DFT results

When Sr2Zn2As3 in C2/m is calculated with DFT (r2SCAN), the averaged LO-phonon energy E_LO is 23 meV.